Relaxed structures from a DFT study of GaSb (F-43m); under a constant hydrostatic pressure of 8 GPa, in shear on (111) along [11-2]

They can include metastable forms, forms that only their symmetry keeps from distorting, and reference structures, such as a clean host or a free molecule. Many lattices were held, and may come from another functional.

The crystal (GaSb), relaxed in r2SCAN with the lattice free, under a hydrostatic pressure of 8 GPa:
{"group": "F-43m", "cell": {"a": 5.905}, "sites": [["Ga", "4a", 0, 0, 0], ["Sb", "4d", 0.25, 0.25, 0.75]]}

The crystal (GaSb), relaxed in r2SCAN with its shear strain held at 1.4% and its other strains free, under a hydrostatic pressure of 8 GPa:
{"group": "Cm", "cell": {"a": 7.199, "b": 4.183, "c": 4.2, "beta": 125.54}, "sites": [["Ga", "2a", 0.4996, 0.5, 0.9993], ["Sb", "2a", 0.2504, 0.5, 0.2507]]}

The crystal (GaSb), relaxed in r2SCAN with its shear strain held at 3.5% and its other strains free, under a hydrostatic pressure of 8 GPa:
{"group": "Cm", "cell": {"a": 7.154, "b": 4.196, "c": 4.239, "beta": 126.01}, "sites": [["Ga", "2a", 0.499, 0.5, 0.9984], ["Sb", "2a", 0.251, 0.5, 0.2516]]}

The crystal (GaSb), relaxed in r2SCAN with its shear strain held at 7% and its other strains free, under a hydrostatic pressure of 8 GPa:
{"group": "Cm", "cell": {"a": 7.084, "b": 4.218, "c": 4.302, "beta": 126.87}, "sites": [["Ga", "2a", 0.498, 0.5, 0.997], ["Sb", "2a", 0.252, 0.5, 0.253]]}

The crystal (GaSb), relaxed in r2SCAN with its shear strain held at 10.5% and its other strains free, under a hydrostatic pressure of 8 GPa:
{"group": "Cm", "cell": {"a": 7.023, "b": 4.241, "c": 4.366, "beta": 127.83}, "sites": [["Ga", "2a", 0.497, 0.5, 0.9958], ["Sb", "2a", 0.253, 0.5, 0.2542]]}

The crystal (GaSb), relaxed in r2SCAN with its shear strain held at 14% and its other strains free, under a hydrostatic pressure of 8 GPa:
{"group": "Cm", "cell": {"a": 6.966, "b": 4.265, "c": 4.43, "beta": 128.87}, "sites": [["Ga", "2a", 0.4959, 0.5, 0.9947], ["Sb", "2a", 0.2541, 0.5, 0.2553]]}

The crystal (GaSb), relaxed in r2SCAN with its shear strain held at 17.5% and its other strains free, under a hydrostatic pressure of 8 GPa:
{"group": "Cm", "cell": {"a": 6.914, "b": 4.288, "c": 4.492, "beta": 129.95}, "sites": [["Ga", "2a", 0.4944, 0.5, 0.9934], ["Sb", "2a", 0.2556, 0.5, 0.2566]]}

The crystal (GaSb), relaxed in r2SCAN with its shear strain held at 24.5% and its other strains free, under a hydrostatic pressure of 8 GPa:
{"group": "Cm", "cell": {"a": 6.824, "b": 4.332, "c": 4.615, "beta": 132.22}, "sites": [["Ga", "2a", 0.4909, 0.5, 0.9902], ["Sb", "2a", 0.2591, 0.5, 0.2598]]}

The crystal (GaSb), relaxed in r2SCAN with its shear strain held at 28% and its other strains free, under a hydrostatic pressure of 8 GPa:
{"group": "Cm", "cell": {"a": 6.782, "b": 4.356, "c": 4.675, "beta": 133.38}, "sites": [["Ga", "2a", 0.4889, 0.5, 0.9885], ["Sb", "2a", 0.2611, 0.5, 0.2615]]}

The crystal (GaSb), relaxed in r2SCAN with its shear strain held at 21% and its other strains free, under a hydrostatic pressure of 8 GPa:
{"group": "Cm", "cell": {"a": 6.868, "b": 4.31, "c": 4.554, "beta": 131.08}, "sites": [["Ga", "2a", 0.4927, 0.5, 0.9918], ["Sb", "2a", 0.2573, 0.5, 0.2582]]}

The crystal (GaSb), relaxed in PBEsol with the lattice free, under a hydrostatic pressure of 8 GPa:
{"group": "F-43m", "cell": {"a": 5.879}, "sites": [["Ga", "4a", 0, 0, 0], ["Sb", "4d", 0.25, 0.25, 0.75]]}

The crystal (GaSb), relaxed in PBEsol with its shear strain held at 1.4% and its other strains free, under a hydrostatic pressure of 8 GPa:
{"group": "Cm", "cell": {"a": 7.167, "b": 4.165, "c": 4.182, "beta": 125.54}, "sites": [["Ga", "2a", 0.4996, 0.5, 0.9993], ["Sb", "2a", 0.2504, 0.5, 0.2507]]}

The crystal (GaSb), relaxed in PBEsol with its shear strain held at 3.5% and its other strains free, under a hydrostatic pressure of 8 GPa:
{"group": "Cm", "cell": {"a": 7.121, "b": 4.177, "c": 4.219, "beta": 126.01}, "sites": [["Ga", "2a", 0.499, 0.5, 0.9983], ["Sb", "2a", 0.251, 0.5, 0.2517]]}

The crystal (GaSb), relaxed in PBEsol with its shear strain held at 7% and its other strains free, under a hydrostatic pressure of 8 GPa:
{"group": "Cm", "cell": {"a": 7.052, "b": 4.2, "c": 4.282, "beta": 126.88}, "sites": [["Ga", "2a", 0.498, 0.5, 0.9969], ["Sb", "2a", 0.252, 0.5, 0.2531]]}

The crystal (GaSb), relaxed in PBEsol with its shear strain held at 10.5% and its other strains free, under a hydrostatic pressure of 8 GPa:
{"group": "Cm", "cell": {"a": 6.99, "b": 4.223, "c": 4.345, "beta": 127.86}, "sites": [["Ga", "2a", 0.4968, 0.5, 0.9956], ["Sb", "2a", 0.2532, 0.5, 0.2544]]}

The crystal (GaSb), relaxed in PBEsol with its shear strain held at 14% and its other strains free, under a hydrostatic pressure of 8 GPa:
{"group": "Cm", "cell": {"a": 6.932, "b": 4.247, "c": 4.407, "beta": 128.91}, "sites": [["Ga", "2a", 0.4955, 0.5, 0.9943], ["Sb", "2a", 0.2545, 0.5, 0.2557]]}

The crystal (GaSb), relaxed in PBEsol with its shear strain held at 21% and its other strains free, under a hydrostatic pressure of 8 GPa:
{"group": "Cm", "cell": {"a": 6.833, "b": 4.288, "c": 4.53, "beta": 131.12}, "sites": [["Ga", "2a", 0.4919, 0.5, 0.9911], ["Sb", "2a", 0.2581, 0.5, 0.2589]]}

The crystal (GaSb), relaxed in PBEsol with its shear strain held at 17.5% and its other strains free, under a hydrostatic pressure of 8 GPa:
{"group": "Cm", "cell": {"a": 6.881, "b": 4.268, "c": 4.469, "beta": 130.0}, "sites": [["Ga", "2a", 0.4938, 0.5, 0.9928], ["Sb", "2a", 0.2562, 0.5, 0.2572]]}

The crystal (GaSb), relaxed in RPBE with the lattice free, under a hydrostatic pressure of 8 GPa:
{"group": "F-43m", "cell": {"a": 5.995}, "sites": [["Ga", "4a", 0, 0, 0], ["Sb", "4d", 0.25, 0.25, 0.75]]}

The crystal (GaSb), relaxed in RPBE with its shear strain held at 1.4% and its other strains free, under a hydrostatic pressure of 8 GPa:
{"group": "Cm", "cell": {"a": 7.309, "b": 4.247, "c": 4.264, "beta": 125.54}, "sites": [["Ga", "2a", 0.4996, 0.5, 0.9993], ["Sb", "2a", 0.2504, 0.5, 0.2507]]}

The crystal (GaSb), relaxed in RPBE with its shear strain held at 3.5% and its other strains free, under a hydrostatic pressure of 8 GPa:
{"group": "Cm", "cell": {"a": 7.263, "b": 4.26, "c": 4.303, "beta": 126.01}, "sites": [["Ga", "2a", 0.4991, 0.5, 0.9984], ["Sb", "2a", 0.2509, 0.5, 0.2516]]}

The crystal (GaSb), relaxed in RPBE with its shear strain held at 7% and its other strains free, under a hydrostatic pressure of 8 GPa:
{"group": "Cm", "cell": {"a": 7.192, "b": 4.283, "c": 4.367, "beta": 126.87}, "sites": [["Ga", "2a", 0.4981, 0.5, 0.9971], ["Sb", "2a", 0.2519, 0.5, 0.2529]]}

The crystal (GaSb), relaxed in RPBE with its shear strain held at 10.5% and its other strains free, under a hydrostatic pressure of 8 GPa:
{"group": "Cm", "cell": {"a": 7.129, "b": 4.306, "c": 4.433, "beta": 127.82}, "sites": [["Ga", "2a", 0.497, 0.5, 0.9958], ["Sb", "2a", 0.253, 0.5, 0.2542]]}

The crystal (GaSb), relaxed in RPBE with its shear strain held at 14% and its other strains free, under a hydrostatic pressure of 8 GPa:
{"group": "Cm", "cell": {"a": 7.073, "b": 4.33, "c": 4.497, "beta": 128.87}, "sites": [["Ga", "2a", 0.4958, 0.5, 0.9946], ["Sb", "2a", 0.2542, 0.5, 0.2554]]}

The crystal (GaSb), relaxed in RPBE with its shear strain held at 21% and its other strains free, under a hydrostatic pressure of 8 GPa:
{"group": "Cm", "cell": {"a": 6.971, "b": 4.376, "c": 4.623, "beta": 131.07}, "sites": [["Ga", "2a", 0.4927, 0.5, 0.9918], ["Sb", "2a", 0.2573, 0.5, 0.2582]]}

The crystal (GaSb), relaxed in RPBE with its shear strain held at 24.5% and its other strains free, under a hydrostatic pressure of 8 GPa:
{"group": "Cm", "cell": {"a": 6.927, "b": 4.398, "c": 4.685, "beta": 132.22}, "sites": [["Ga", "2a", 0.4907, 0.5, 0.99], ["Sb", "2a", 0.2593, 0.5, 0.26]]}

The crystal (GaSb), relaxed in RPBE with its shear strain held at 17.5% and its other strains free, under a hydrostatic pressure of 8 GPa:
{"group": "Cm", "cell": {"a": 7.021, "b": 4.352, "c": 4.561, "beta": 129.95}, "sites": [["Ga", "2a", 0.4943, 0.5, 0.9933], ["Sb", "2a", 0.2557, 0.5, 0.2567]]}
